DFT results

At the r²SCAN+rVV10 level, the band of the bend of SiH bonded to four Si (2 modes per cell) at the reacting site after the step BH3(g) → BH2* + H* (at an adatom and the nearest rest atom (bare Si and bare Si)) on clean Si(111)-2×2 with adatoms (1.5 nm² cell) (remark: not checked against measurements; this method's intensities are noisy on Si and Ge, and weak ones by twofold or more; the product may have lower forms) shows an IR intensity per cell with the field normal to the surface of 0.3 km/mol.

According to ωB97X-D3(BJ), gaseous GaMe(NEt2)⁻ (singlet, anion of: (diethylamido)(methyl)gallium) has a Ga–C interatomic distance (central atom to ligand) of 2.096 Å, a distance between Ga and N of 1.955 Å and a C–Ga–N angle of 98 °.

At the HSE06 on r²SCAN+rVV10 geometries level, a vacancy of Pb paired with a vacancy of O at the 180° domain wall on (100) in tetragonal PbTiO3 (with a and b clamped to SrTiO3, charge 0, defect at (0, 0, 0) and (-0.5, -0.5, 0) of the non-polar parent's cell, one defect per 65 Å² of wall) (remark: not checked against measurements; the defect partly reverses its neighbours) shows a defect–wall interaction energy, with attraction counted as positive of 0.497 eV and a magnitude of the energy change of the defect from one domain to the other of 0.002 eV.

At the ωB97X-D3(BJ) level, the reactant complex of the gas-phase protolysis CuCl + (CH3)2NNH2 → Cu(CH3N(CH3)NH) + HCl (singlet) shows a Cu–Cl distance (bond broken in the reaction) of 2.09 Å, a Mayer bond order (MBO) of the Cu–Cl bond cleaved during the reaction of 0.97, a H–N distance (bond broken in the reaction) of 1.02 Å, a Mayer bond order (MBO) of the H–N bond cleaved during the reaction of 0.96, a r(Cu–N) for the bond made in the reaction of 1.95 Å and a MBO of the Cu–N bond that forms in the reaction of 0.55.

At the RPBE on r²SCAN+rVV10 geometries level, Ta adatom on free-standing 1T-phase PtSe2 monolayer with a single Pt monovacancy (remark: the same calculation in r2SCAN+rVV10 missed its lab check; the atom pulls one of the sheet's from its place; a much deeper state that heals the lattice may be missing) shows a depth of the deepest binding site below the free-atom energy (positive if bound) of 10.83 eV.

At the PBEsol on r²SCAN+rVV10 geometries level, a (0001) slab of AlN in the wurtzite structure between the IrO2 faces of shorted SrIrO3(001) electrodes (8 cation planes thick, cubic perovskite SrIrO3 strained to fit the film, single domain) (remark: not checked against measurements; an electrode reconstructed; an interface reacted) shows an out-of-plane electric field in the film (negative when opposite to the polarization) of -2.6 MV/cm.

At the PBEsol level, Al-substituted rutile TiO2 (16-f.u. supercell, 2 Al_Ti, 1 oxygen vacancy) (lowest arrangement found, (101) film at +1% biaxial strain, space group P1) (remark: not checked against measurements; the rutile cell can't hold a distortion that may lower it; for one orientation of the dopants) shows a wavenumber of the lowest-lying optic mode at the Brillouin-zone centre (47-atom cell, no LO–TO splitting) of 72 cm-1 and a highest optical phonon frequency at q = 0 (47-atom cell, no non-analytical correction) of 874 cm-1.

According to r²SCAN ΔSCF, an In atom (with a share of the trapped electrons; neighbours O at 2.04, 2.17, 2.28 and 2.33 Å; nearest metal In at 2.77 Å; 4.16 Å from the defect) at interstitial H (charge -1; as a hydroxyl; nearest metals Ga at 2.5 Å, Zn at 2.7 Å, In at 2.8 Å, Ga at 3.4 Å and Zn at 3.6 Å) in amorphous mixed oxide of indium, gallium and zinc in the atomic proportions 1:1:4 (remark: not checked against measurements; a learned potential made the glass; metals trap two of the electrons, and in HSE06 such forms are almost never as stable as charge +1; includes a lasting rearrangement of the glass; without the cell's charged background, about 0.2 eV higher per unit of positive charge) has an In 3d core-level shift (CLS) from the mean In binding energy in the pristine film of -0.67 eV.

According to PBEsol, tetragonal (P42/nmc) ZrO2 with Sc on 6.25% of the cation sites and compensating vacancies on 1.56% of the O sites (clamped to the polar phase's (111) plane at 0% biaxial strain, in its own lowest orientation, one quasi-random Zr30Sc2O63 cell) (remark: not checked against measurements) has a shortest pseudocubic lattice parameter of 5.069 Å, an intermediate pseudo-cubic cell parameter of 5.073 Å and a longest pseudocubic axis of 5.168 Å.

At the PBEsol ΔSCF on r²SCAN+rVV10 geometries level, a C atom (in C3H7Cl2Si; bonded to 2 H, C and Si) of reacted Si(nPr)Cl3 (split into C3H7Cl2Si (on Ti) and Cl (on Ti)) on TiN(100) (clean surface) (coverage 0.86 per nm²) (remark: its lab check passed, but had no case like this; other products may be lower; the hole is probably overscreened in this small cell; a charge-transfer final state, so the main line may lie higher) shows a C 1s BE (vs. E_F, one-point calibration to experiment) of 284.53 eV.

According to r²SCAN + T-matrix and Boltzmann transport, Cr substituting for Ga (Cr_{Ga}) in beta-gallium oxide [C2/m] (octahedral Ga site, neutral, 3 unpaired electrons, 1e20 defects/cm³, axes b < c < a) (remark: this method missed its lab check; leaves out scattering by the defect's spin or reorientation) has a lattice contribution to the thermal conductivity parallel to a at 300 K of 14.0 W/mK, a b-axis lattice thermal conductivity κ_lat at 300 K of 22.6 W/mK and a κ_lat normal to the ab plane at 300 K of 18.1 W/mK.

At the CCSD(T)//ωB97X-D3(BJ) level, the gas-phase dissociation GeMeF2 → GeF2 + CH3 (remark: not checked against measurements) shows a bond dissociation energy (BDE) at 0 K of 0.98 eV.

At the LAK on r²SCAN geometries level, a Zn atom (bonded to 5 O at 1.94 to 2.35 Å) in amorphous In-Zn oxide (In:Zn = 1:1) (defect-free, quenched sample 3) (remark: such values missed their lab check; a learned potential made the glass) shows a zinc-67 quadrupolar coupling C_Q of -21.1 MHz.

According to r²SCAN+rVV10//rev-vdW-DF2, CNH2(a) → NH2(a) + C(a) on PtSi(011) (Si termination, b < a < c) (remark: not checked against measurements; the surface itself rearranges) has a ΔE of reaction with adsorbates at infinite separation of 0.05 eV.

At the r²SCAN+rVV10 level, MeNH2 adsorbed on bare W(110) (coverage 0.88 per nm², intact) shows a Bader net charge on the adsorbed molecule or its fragments of 0.05 e and a ΔWF on adsorption of -0.88 eV.

At the LAK with a full core hole on r²SCAN geometries level, an O atom (neighbours Zn at 1.98 Å (which has 4 O), Zn at 2.00 Å (4 O), Zn at 2.06 Å (4 O), Zn at 2.09 Å (4 O)) in amorphous In-Zn oxide (In:Zn = 1:3) (defect-free, quenched sample 1, 1 eV broadening, energy scale calibrated to ZnO's measured peak) (remark: not checked against measurements; a learned potential made the glass) shows a maximum cross-section σ_max of the 1st of 3 O K-edge absorption peaks of 1.14 Mb, an O K-edge absorption cross section at the 2nd of 3 peaks of 0.57 Mb and an O K-edge absorption cross section at the 3rd of 3 peaks of 0.40 Mb.

At the r²SCAN+rVV10//rev-vdW-DF2 level, the reaction Ru(CH2CHCHCH2)(PhEt)* → Ru(CH2CHCHCH)(PhEt)* + H* on Ru(0001) precovered with 10.1 H per nm² (1.59 nm² cell, PhEt: ethylbenzene) (remark: the same calculation in rev-vdW-DF2 missed its lab check on clean surfaces' barriers; the barrier may be far too high, as the path may not begin at the reactant's lowest pose; the search may have missed a lower arrangement of the layer) shows a forward activation barrier from the adsorbed reactant of 1.05 eV, a transition-state energy referenced to the vapour-phase reactant of -2.24 eV and a transition-state energy relative to that on the clean surface, both referenced to the gas phase of 1.24 eV.

According to r2SCAN, Fe substituting for Si (Fe_{Si}) in zinc-blende GeSi (an ordered alloy, net spin 4 μB at charge 0 and 5 μB at charge -1) (remark: the spin is unsure; depends on the cell's size; such values missed their lab check) has a PL band width W(0 K) for electron capture by the 0 state of 0.06 eV.

According to LAK on r²SCAN geometries, an In atom (bonded to 6 O; 3.61 Å from the defect) at interstitial H (charge -1; as H on metal; nearest metals Zn at 1.6 Å, Zn at 1.7 Å, In at 3.0 Å, Zn at 3.3 Å and In at 3.4 Å) in amorphous ternary oxide containing indium and zinc in a mole ratio of 2 to 1 (remark: such values missed their lab check, which had only other elements; a learned potential made the glass; usually not the lowest form at this charge) has a ¹¹⁵In nuclear quadrupole coupling constant (C_Q) of -227 MHz.

At the HSE06 level, Fe migration by the vacancy mechanism in bixbyite In2O3 [Ia-3] (path: the lowest for long-range travel, on In's site, paired with a vacancy of In, charge -3) (remark: a rival form or path lies close; the supercell may bias an open shell's anisotropy; not checked against measurements) shows a lowest principal value of the migration dipole tensor, P_saddle − ⟨P_ground⟩ with the ground state averaged over its orientations (positive when it dilates the lattice) of -7.5 eV, a second-largest eigenvalue of the migration dipole tensor P_sad − ⟨P_gs⟩, ground state averaged over its orientations, positive sign for dilation of 2.1 eV and a maximum eigenvalue of the elastic dipole difference P_saddle − ⟨P_gs⟩, with ⟨ ⟩ the average over orientations (positive = expansive) of 5.3 eV.

According to HSE06 on r²SCAN geometries, an O atom (bonded to 1 In, 1 Ga and 2 Zn; 2.75 Å from the defect) at an O vacancy holding one H (charge +1; as H on metal; the missing O was bonded to 1 In, 1 Ga and 2 Zn; nearest metals Zn at 1.8 Å, In at 2.2 Å, Zn at 2.3 Å, Zn at 3.0 Å and Ga at 3.1 Å) in a-InGaZnO4 obtained at a quenching rate of 3 K ps⁻¹ (remark: such values missed their lab check; a learned potential made the glass) has a ¹⁷O C_Q of -2.10 MHz.

At the transition-state theory on optB88-vdW//r²SCAN+rVV10 level, tricarbonyl(trimethylenemethane)ruthenium adsorbed on a full inhibitor layer of butanethiol (bound by BuSH + OH* → C4H9S* + H2O; 2.7 per nm²) on a-TiO2 with a surface OH coverage of 4.1 per nm² (1.46 nm² cell, gas at 10 Pa) (remark: not checked against measurements; one patch of a glass that a learned potential made; with estimated vibrations) shows a log10 of the equilibrium site occupancy (fraction of sites) by the intact molecule at 250 °C, neglecting reactions of -5.3.

At the RPBE//r²SCAN+rVV10 level, the reaction Mn* + Hacac(g) → Mn(acac)* + H* (on O) at a top Mn atom (originally bonded to 5 O) on MnO(100) at zero adsorbate coverage (1.35 nm² cell) (remark: not checked against measurements) shows a ΔE_uptake of the ligand of -0.14 eV.

At the r2SCAN level, hydrogen interstitial defect in amorphous In-Ga-Zn oxide of metal composition In:Ga:Zn = 2:1:1 (171-atom sample no. 5) (remark: a learned potential made the glass; not checked against measurements; the RPA puts such levels lower in energy; the trap may ionise in a larger cell) shows a depth of the thermodynamic transition level ε(+1/-1) below the CBM, using the most stable site for each charge of -0.92 eV.